Simulation summary

Task: estimate the r2SCAN meta-GGA result for Ca2NI (space group P63/mmc) (at 600 K).
Answer: median free path of the heat carriers 7.8 nm, median speed of heat-carrying phonons 2.6 km/s and median phonon lifetime (heat-carrying modes) 3.4 ps

Q: What does r2SCAN meta-GGA give for Cu2InGaO4 (space group P-3m1) (at 300 K)?
A: The third- to second-order force ratio F3/F2 in percent at classical thermal displacements is 18, the four-phonon scattering as a percentage of all scattering of heat-carrying phonons is 9 and the wave-like tunneling share of κL in percent is 2.

Task: estimate the r2SCAN+U result for Ba4FeTaO8 (space group Cmmm, orthorhombic) (remark: without LO-TO splitting).
Answer: highest-frequency Γ mode without LO–TO splitting 770 cm-1

Task: estimate the r2SCAN meta-GGA result for YBiO4 (space group P21/c, monoclinic) (600 K).
Answer: lattice contribution to the thermal conductivity parallel to a 1.3 W/(m·K), κL along b 1.6 W/(m·K) and κph ∥ c 1.9 W/(m·K)

Q: What does HSE06 hybrid DFT give for holes in Li3SmBi2 (space group P-3m1)?
A: The S (900 K, doping 1e+18 cm⁻³) is -4 uV/K, the S (900 K, doping 1e+19 cm⁻³) is 9 uV/K and the S (900 K, doping 1e+20 cm⁻³) is 86 uV/K.

Q: What does r2SCAN meta-GGA give for Mn3Pd20P6 (space group Fm-3m, cubic)?
A: The maximum phonon frequency is 390 cm-1, the phonon band centre is 163 cm-1, the Debye temperature from the first moment of the phonon density of states is 313 K, the maximum phonon gap is 74 cm-1, the zero-point vibrational energy (ZPVE) is 30.4 meV/atom and the specific heat at constant volume at 298 K is 0.273 J/g·K.

Task: estimate the r2SCAN with spin–orbit coupling result for electrons in Ba2MgH6 (space group P-3m1).
Answer: S (300 K, doping 1e+18 cm⁻³) -477 uV/K, S (300 K, doping 1e+19 cm⁻³) -284 uV/K, S (300 K, doping 1e+20 cm⁻³) -124 uV/K and S (300 K, doping 1e+21 cm⁻³) -56 uV/K

Task: estimate the r2SCAN meta-GGA result for HfTi2Pt4Sb4 (space group I-42m, tetragonal) (300 K).
Answer: 50% quantile of the κL-weighted phonon frequency distribution 41 cm-1 and 90% quantile of the κL-weighted phonon frequency distribution 83 cm-1

Task: estimate the r2SCAN+rVV10 result for CuInSnSe4 (space group I-4).
Answer: average on-site force constant of Cu 63 N/m, average on-site force constant of In 139 N/m, average on-site force constant of Sn 183 N/m and average on-site force constant of Se 119 N/m

Task: estimate the r2SCAN meta-GGA result for FeRuTe4 (space group P2/m, monoclinic) (300 K).
Answer: 50% quantile of the κL-weighted phonon frequency distribution 71 cm-1 and 90% quantile of the κL-weighted phonon frequency distribution 140 cm-1

Task: estimate the r2SCAN meta-GGA result for ZrRhCu2 (space group I4/mmm, tetragonal).
Answer: resistivity temperature coefficient α at room temperature 0.36 % per K, resistivity ρ at T = 77 K 2.0 micro-ohm cm, 8 nm wire resistivity at room temperature along the best of three axes 21 micro-ohm cm, current-weighted carrier mean free path ℓ (300 K) 15 nm, Drude lifetime τD at room temperature 18 fs and Wiedemann–Franz electronic thermal conductivity at room temperature 59 W/(m·K)

Q: What does r2SCAN meta-GGA give for TiGe (space group Cmcm, orthorhombic)?
A: The median phonon energy weighted by contribution to the resistivity at 77 K is 16 meV.

Q: What does r2SCAN with spin–orbit coupling give for orthorhombic FeSe2 (remark: The undoped crystal's own electrons and holes change the coefficient by 10 μV/K or more up to 10¹⁸ per cm³ at 600 K and up to 10¹⁹ at 900 K, and the second set's often at heavier doping and lower temperature too. Those values hang on the gap, and on giving electrons and holes the same relaxation time. r2SCAN usually makes a gap too narrow)?
A: The intrinsic thermopower at 600 K is 81 uV/K and the intrinsic thermopower at 900 K is -63 uV/K.

Task: estimate the r2SCAN+U result for LuWO4 (space group I41/a, tetragonal).
Answer: nearest-neighbour W–O distance 1.87 Å and nearest-neighbour Lu–O distance 2.25 Å

Q: What does r2SCAN+rVV10 give for Y4MgSe7 (space group Cm, monoclinic) (remark: without LO-TO splitting)?
A: The highest-frequency Γ mode without LO–TO splitting is 250 cm-1.

Q: What does r2SCAN+U give for Mg8V5O16 (space group P1, triclinic)?
A: The net spin moment is 0.0 μB per atom.

Task: estimate the r2SCAN meta-GGA result for B3AsO6 (space group C2, monoclinic).
Answer: maximum thickness-shear electromechanical coupling coefficient k² 14.6 %, maximum clamped-film piezoelectric constant e31,f 0.97 C/m2 and largest energy harvesting figure of merit e31,f²/ε 4.9 GPa

Task: estimate the r2SCAN meta-GGA result for Bi2OS2 (space group Cmc21, orthorhombic) (remark: signs depend on the cell's orientation).
Answer: ionic contribution to the Pockels coefficient r33 -7.11 pm/V, ionic contribution to the Pockels coefficient r42 7.36 pm/V, ionic contribution to the Pockels coefficient r23 5.79 pm/V, ionic contribution to the Pockels coefficient r51 5.43 pm/V and ionic contribution to the Pockels coefficient r13 0.49 pm/V

Q: What does r2SCAN meta-GGA give for SrO2 (space group Immm) (remark: has imaginary modes)?
A: The wavenumber of the most imaginary phonon mode is -14 cm-1 and the maximum phonon frequency is 883 cm-1.

Q: What does HSE06 with spin–orbit coupling give for electrons in AgTeO3 (space group P21/m)?
A: The S (300 K, doping 1e+18 cm⁻³) is -551 uV/K, the S (300 K, doping 1e+19 cm⁻³) is -353 uV/K, the S (300 K, doping 1e+20 cm⁻³) is -161 uV/K and the S (300 K, doping 1e+21 cm⁻³) is -38 uV/K.

Q: What does PBEsol+U give for MnGa2O4 (space group Fd-3m, cubic)?
A: The highest polar LO phonon frequency is 639 cm-1.

Q: What does r2SCAN with spin–orbit coupling give for holes in VSbO2F6 (space group P-1) (remark: The holes are so heavy that they may hop rather than move in bands, which the calculation assumes)?
A: The S (600 K, doping 1e+18 cm⁻³) is 780 uV/K, the S (600 K, doping 1e+19 cm⁻³) is 582 uV/K, the S (600 K, doping 1e+20 cm⁻³) is 383 uV/K and the S (600 K, doping 1e+21 cm⁻³) is 176 uV/K.

Q: What does HSE06 with spin–orbit coupling give for electron carriers in GeSb2Se4 (space group R3m, rhombohedral)?
A: The S (600 K, doping 1e+18 cm⁻³) is 16 uV/K, the S (600 K, doping 1e+19 cm⁻³) is -94 uV/K, the S (600 K, doping 1e+20 cm⁻³) is -135 uV/K and the S (600 K, doping 1e+21 cm⁻³) is -64 uV/K.

Task: estimate the r2SCAN meta-GGA result for NaNbO3 (space group R3c).
Answer: maximum Pockels coefficient r_max 40.9 pm/V, (n³r)_max 417 pm/V and maximum n³r/ε with ε along the applied field 12.1 pm/V

Task: estimate the r2SCAN meta-GGA result for cubic BAs.
Answer: average on-site force constant of B 268 N/m and average on-site force constant of As 321 N/m

Q: What does r2SCAN meta-GGA give for Cu2Al2TeSe3 (space group C2, monoclinic)?
A: The electronic dielectric constant is 7.42, the ionic dielectric constant ε_ion is 1.90, the optical index n is 2.72, the birefringence Δn is 0.007, the sub-bandgap reflectance is 0.214 and the electronic part of the polarisability (αel) is 29.9 Å³ per formula unit.

Task: estimate the r2SCAN+U result for Ga2VO4 (space group Imma) (at 300 K).
Answer: intragranular κ_lat along the a axis (grain size 100 nm) 10 W/(m·K), lattice contribution to the thermal conductivity along b within one grain of size 100 nm 12 W/(m·K) and intragranular κ_lat along the c axis (grain size 100 nm) 12 W/(m·K)

Q: What does r2SCAN meta-GGA give for rock-salt CaS?
A: The valence band edge slope dE_v/dT at room temperature with fixed lattice parameters is 0.21 meV/K, the ZPR_v at fixed lattice constants is 87 meV and the VB edge energy shift ΔEv at room temperature excluding lattice expansion is 121 meV.

Task: estimate the r2SCAN meta-GGA result for TlYbS2 (space group R-3m, rhombohedral).
Answer: rate of change of the top mode's frequency with pressure 3.4 cm-1/GPa, −∂ln ν/∂ln V for the topmost phonon mode 0.65, minimum Grüneisen coefficient of vibrational modes with wavenumbers of at least 50 cm-1 0.65 and modulus of volume elasticity 48 GPa

Task: estimate the PBEsol with spin–orbit coupling result for Pd3Te4 (space group Fd-3m, cubic).
Answer: root mean square electron velocity on the Fermi surface 0.42 ×10⁶ m/s, Allen–Dynes logarithmically averaged phonon energy 9.9 meV, Allen–Dynes root-mean-square phonon frequency ω2 13 meV, product λ⟨ω²⟩ of electron-phonon coupling strength and mean-square phonon energy 83 meV², phonon energy at which the cumulative electron-phonon coupling λ(ω) reaches half its total 9.9 meV and maximum phonon energy 25 meV

Q: What does HSE06 with spin–orbit coupling give for Zr2Pt2AlSb (space group I-42d, tetragonal)?
A: The thermoelectric power of the undoped crystal parallel to the a axis at 900 K is -317 uV/K and the undoped c-axis Seebeck coefficient at 900 K is -432 uV/K.

Q: What does r2SCAN meta-GGA give for SrCaZnAsP (space group Cmc21, orthorhombic) (600 K)?
A: The lattice heat conductivity is 1.4 W/(m·K), the lattice thermal conductivity κ_pure of isotopically pure material is 1.4 W/(m·K), the κL at 100 nm grain size is 1.1 W/(m·K), the thermal diffusivity α (lattice only) is 0.81 mm²/s, the CV per unit volume is 1.70 MJ/(m³ K) and the Cv-weighted anharmonic phonon linewidth as % of frequency is 4.7.